Mg2CdSb2 in Cm by r2SCAN+rVV10 -> bulk elastic modulus 48 GPa
FeLi₃N₂ in Ibam by DFT (r2SCAN) -> bulk elastic modulus 94 GPa
GaNaGe₂O₆ in C2/c by r2SCAN+rVV10 -> bulk elastic modulus 102 GPa
Ru₃ThB₂ in P6/mmm by DFT (r2SCAN) -> bulk elastic modulus 243 GPa
Pt5Sn2 in P4/mmm by DFT (PBE) -> bulk elastic modulus 172 GPa
PbGeTe₂ in Cm by r2SCAN+rVV10 -> bulk elastic modulus 34 GPa
Al₃YC₃ in R3m by DFT (r2SCAN) -> bulk elastic modulus 163 GPa
SbAs in R3m by DFT (r2SCAN) -> bulk elastic modulus 37 GPa
KMgVO4 in R-3 by DFT (r2SCAN) -> bulk elastic modulus 62 GPa
TcNaF₆ in R-3 by DFT (r2SCAN) -> bulk elastic modulus 9 GPa
RhEu₂H₅ in I4mm by DFT (r2SCAN) -> bulk elastic modulus 49 GPa
In₃Hg₂K₃O₈ in P-1 by DFT (r2SCAN) -> bulk elastic modulus 60 GPa
Ga₂Pt₃Pd₃Si in P-62m by DFT (PBE) -> bulk elastic modulus 175 GPa
AuPt₆La₂ in R-3m by DFT (r2SCAN) -> bulk elastic modulus 168 GPa
CdTlCl₃ in Pnma by DFT (r2SCAN) -> bulk elastic modulus 25 GPa
Mg₆Tb in R-3m by DFT (PBE) -> bulk elastic modulus 37 GPa
PtNiCr₆ in Pm-3, without spin polarization by DFT (r2SCAN) -> bulk elastic modulus 255 GPa
BeCrTiB in Pmmn by DFT (r2SCAN) -> bulk elastic modulus 155 GPa
CdNa₂Cl₄ in Imma by DFT (r2SCAN) -> bulk elastic modulus 25 GPa
RbB2O3F in P321 by DFT (r2SCAN) -> bulk elastic modulus 50 GPa
Ir₂ErSi₂ in P4/nmm by DFT (PBE) -> bulk elastic modulus 184 GPa
VHfF₆ in Fm-3m by DFT (r2SCAN) -> bulk elastic modulus 85 GPa
TlRbO₂ in R-3m by r2SCAN+rVV10 -> bulk elastic modulus 88 GPa
ScAlSe3 in R3c by DFT (r2SCAN) -> bulk elastic modulus 74 GPa